Simulation summary

[DFT-r2SCAN] MgHfCuZn (space group F4̄3m), (110) face, 4.5-Å-thick slab: density of states within about 0.2 eV of the Fermi level = 0.568 states/eV per atom
[DFT-HSE06] WPt₃ (space group Pmmn): density of states within about 0.2 eV of the Fermi level = 0.476 states/eV per atom
[DFT-HSE06] SrY₄In₅ (space group P4/mmm): density of states within about 0.2 eV of the Fermi level = 0.450 states/eV per atom
[DFT-HSE06] Co₂ZnAl₃ (space group P4/mmm), (101) face, 5.5-Å-thick slab: density of states within about 0.2 eV of the Fermi level = 0.348 states/eV per atom, spin polarisation near the Fermi level = -2.48 %, largest spin moment on one atom = 1.773 μB
[DFT-PBEsol] AuIn3 (space group Pmmn), (001) surface, 18.1 Å film (remark: doubtful): density of states within about 0.2 eV of the Fermi level = 0.382 states/eV per atom
[HSE12] Mo₃CoNi₂Si₃ (space group Imm2), (100) face, 7.4-Å-thick slab: density of states within about 0.2 eV of the Fermi level = 0.266 states/eV per atom
[vdW-DF-C09] MgSc₃Pd₂, (110)-cut slab, roughly 12 angstroms thick: density of states within about 0.2 eV of the Fermi level = 0.899 states/eV per atom
[DFT-r2SCAN] IrPtTe₆ (space group R3̄): density of states within about 0.2 eV of the Fermi level = 0.370 states/eV per atom
[DFT-r2SCAN] CoNi₂Se₄ (space group C2/m): density of states within about 0.2 eV of the Fermi level = 0.577 states/eV per atom
[HSE12s] Pt₈Pd, (110)-cut slab, around 12 Å thick, {100} surface in the parent cubic setting: density of states within about 0.2 eV of the Fermi level = 1.227 states/eV per atom
[DFT-PBEsol] Ca₃Mg₄Y₂ (space group P3̄m1), (112̄0) face, 11.0-Å-thick slab: density of states within about 0.2 eV of the Fermi level = 1.247 states/eV per atom
[AM05] Zr₂Si (space group P6̄2m): density of states within about 0.2 eV of the Fermi level = 0.743 states/eV per atom
[DFT-PBEsol] Ti₄Co₅Cu (space group P4/mmm): density of states within about 0.2 eV of the Fermi level = 0.862 states/eV per atom, shear modulus (Hill average) = 59.92 GPa, Young's modulus (Hill average) = 163.2 GPa, elastic constant C11 = 246.1 GPa, elastic constant C12 = 203.4 GPa, elastic constant C13 = 139.1 GPa
[r²SCAN+rVV10] monoclinic NiTi, (001) face, 13.9-Å-thick slab: density of states within about 0.2 eV of the Fermi level = 0.601 states/eV per atom
[DFT-PBEsol] Co₃AuSn₂ (space group P3̄m1): density of states within about 0.2 eV of the Fermi level = 0.785 states/eV per atom, spin polarisation near the Fermi level = -19.69 %, shear modulus (Hill average) = 54.48 GPa, Young's modulus (Hill average) = 147.2 GPa, elastic constant C11 = 267.5 GPa, elastic constant C12 = 134.8 GPa
[DFT-r2SCAN] TiPd₃ (space group I4/mmm), (100) face, 5.8-Å-thick slab: density of states within about 0.2 eV of the Fermi level = 0.842 states/eV per atom
[HISS] Nb₂CoAl₃, (101̄0)-cut slab, about 13 Å thick, orientation given in the ordered crystal's axes, with ruthenium in place of the outermost aluminum: density of states within about 0.2 eV of the Fermi level = 0.545 states/eV per atom
[r²SCAN+rVV10] CoNi₄ (space group I4/m): density of states within about 0.2 eV of the Fermi level = 1.126 states/eV per atom, spin polarisation near the Fermi level = -75.75 %, largest spin moment on one atom = 2.006 μB
[DFT-r2SCAN] Ni4Cu3Zn (space group I4/mmm), (100) surface, 5.9 Å film (remark: doubtful): density of states within about 0.2 eV of the Fermi level = 1.413 states/eV per atom
[DFT-PBEsol] FeSb₂O₆, (100)-cut slab, roughly 9 angstroms thick: density of states within about 0.2 eV of the Fermi level = 0.255 states/eV per atom, spin polarisation near the Fermi level = -57.24 %, largest spin moment on one atom = 3.531 μB
[DFT-PBEsol] AuInSn (space group F4̄3m), (110) face, 9.3-Å-thick slab: density of states within about 0.2 eV of the Fermi level = 0.318 states/eV per atom
[DFT-HSE06] WRu₂Zn (space group Fm3̄m), (110) face, 8.6-Å-thick slab: density of states within about 0.2 eV of the Fermi level = 0.466 states/eV per atom
[DFT-PBEsol] Fe3Co (space group P4/nmm), (100) surface, 4.2 Å film: density of states within about 0.2 eV of the Fermi level = 1.271 states/eV per atom, spin polarisation near the Fermi level = -68.83 %, largest spin moment on one atom = 2.953 μB
[DFT-r2SCAN] Ta₂MoN₃ (space group P6̄2m): density of states within about 0.2 eV of the Fermi level = 0.627 states/eV per atom